First-principles data

TaNbCN [P3m1], neutral Nb vacancy, 36-atom cell, from the pure elements / PET-OMat-S (machine-learned potential) / formation energy E_f 2.59 eV
rock-salt YN, neutral Cu interstitial defect (Cu_i), N-rich limit, 32-atom supercell / GGA-PBE / formation energy E_f 4.48 eV
magnesium zinc oxide (MgZnO2) [No. 166], neutral Mg-on-Zn antisite defect (Mg_Zn), 52-atom cell, chemical potentials of the pure elements / GGA-PBEsol / formation energy E_f -2.84 eV
bismuth iron aluminum oxide (Bi2FeAlO6) [No. 146], neutral Bi vacancy (V_Bi) (site 2 of 2), 40-atom cell, chemical potentials of the pure elements / GGA-PBEsol (remark: not the ground state) / formation energy E_f 3.26 eV
SnGeSeTe [No. 6], neutral Se-on-Ge antisite defect (Se_Ge) (next to 1 Se and 2 Te), 32-atom cell, chemical potentials of the pure elements / r2SCAN+rVV10 / formation energy E_f 1.10 eV
Bi5SbTe9, neutral Te vacancy (site 5 of 9) in a sheet, 30-atom cell, from the pure elements / rev-vdW-DF2 (remark: doubtful: it includes the strain energy of another functional's geometry) / formation energy E_f 1.38 eV
K2PtF6 [P-3], neutral F interstitial, 27-atom cell, from the pure elements / r²SCAN (remark: doubtful: it includes the strain energy of another functional's geometry) / formation energy E_f 0.86 eV
Ga2AlP2As [Cm], neutral Ga vacancy (next to 2 As and 2 P), 36-atom cell, from the pure elements / GGA-PBEsol / formation energy E_f 3.93 eV
SnSi2 [I4/mmm], neutral Sn-on-Si antisite, 27-atom cell, Sn-rich / GGA-PBEsol / formation energy E_f 0.49 eV
cubic ReO3 [Pm-3m], neutral Re vacancy, 32-atom cell, Re-rich / PET-OMat-S (machine-learned potential) / formation energy E_f 10.41 eV
Zr4C3N [No. 221], neutral C-on-N antisite defect (C_N), 32-atom cell, chemical potentials of the pure elements / GGA-PBE / formation energy E_f 1.86 eV
lanthanum titanium molybdenum nitride (La2TiMoN4) [No. 187], neutral Mo vacancy (V_Mo), 32-atom cell, chemical potentials of the pure elements / SevenNet-0 (machine-learned potential) / formation energy E_f 1.96 eV
manganese titanium tin oxide (MnTi2SnO6) [No. 146], neutral Mn vacancy (V_Mn), 40-atom cell, chemical potentials of the pure elements / GGA-PBEsol (remark: doubtful) / formation energy E_f 0.70 eV
Th2SbN2 [No. 139], neutral Sb vacancy (V_Sb), biaxially strained by -2% in the (001) plane, supercell of 25 atoms, pure-element chemical potentials / r²SCAN / formation energy E_f 1.25 eV
SnCSi14 [No. 111], neutral Si vacancy (V_Si) (site 3 of 5), 32-atom cell, chemical potentials of the pure elements / GGA-PBEsol / formation energy E_f 2.80 eV
gallium aluminum antimonide (Ga4Al3Sb7) [No. 8], neutral Sb vacancy (V_Sb) (site 4 of 7), 42-atom cell, chemical potentials of the pure elements / PW91 (remark: doubtful: it includes the strain energy of another functional's geometry) / formation energy E_f 2.42 eV